Task: estimate the r2SCAN with a full core hole result for an O atom (neighbours Ga at 1.87 Å (which has 4 O), In at 2.09 Å (6 O), In at 2.13 Å (5 O), Zn at 2.31 Å (5 O)) in amorphous InGaZnO4 (no defects, quench no. 7, restructured to lower energy, spectral broadening 1 eV, energy calibration based on the experimental peak position of ZnO) (remark: such values missed their lab check; a learned potential made the glass).
Answer: O K-edge onset energy (σ = 0.25 Mb) 532.26 eV, spectral centroid E_c of the oxygen K-edge absorption in the range 528 to 548 eV 538.58 eV, location of the 1st of 2 maxima in the O K-edge absorption cross-section 533.9 eV and photon energy of O K-edge absorption peak 2 of 2 538.7 eV

Task: estimate the r2SCAN+rVV10 result for Si(OEt)4 adsorbed on dried amorphous SiO2, with strained, exposed Si and 1.4 free OH per nm² (adsorbed as the whole molecule, 0.69 per square nanometre) (remark: this method missed its lab check; one small patch, and a learned potential made the glass; the surface is metastable, as it has a lower form; at best metastable, as a reacted form is lower in r2SCAN+rVV10).
Answer: electronic adsorption energy ΔE_ads, exothermic negative -1.93 eV